| Crystal | Case | Method | Remark | Result |
|---|---|---|---|---|
| dissociation of adsorbed CH₃C(CH₂)CH₃ into CH₃C(CH)CH₃* and H* on Si-terminated TaSi₂(10-12) | - | harmonic transition-state theory on RPBE//rev-vdW-DF2 | the reactant is unbound in this method, so this means little | 200 °C forward rate constant, log10(k/s⁻¹) 6.4; 300 °C forward rate constant, log10(k/s⁻¹) 7.6; 400 °C forward rate constant, log10(k/s⁻¹) 8.5 |
| N₂H₄ on Ru(0001) with one hcp-hollow O per four surface Ru atoms in a (2×2) arrangement | molecularly adsorbed at 0.99 per nm² | RPBE | - | d_min(N_ads-Ru_surf) 2.26 angstrom |